DFT results

When Ga6N3P2As in C222, No. 21 is calculated with MACE-MPA-0 (machine-learned potential), the bulk modulus is 70 GPa. When Fe2PdNi5 in Pbam, No. 55 is calculated with DFT-PBEsol, the density of states within about 0.4 eV of the Fermi level is 0.882 states/eV per atom, the spin polarisation near the Fermi level is -63.11 % and the largest spin moment on one atom is 2.919 μB. We ran optB86b-vdW on the point defect I(Se) in Al2GeSe in I-42d, No. 122 (1 in 10) (remark: doubtful: it includes the strain energy of another functional's geometry) and found that its substitution energy is 1.77 eV. When the point defect As(Te) (site 1 of 4) in Cd10SSe5Te4 in P1, No. 1 (1 in 8) is calculated with PBEsol+D3 (remark: doubtful: it includes the strain energy of another functional's geometry), the substitution energy is 1.09 eV.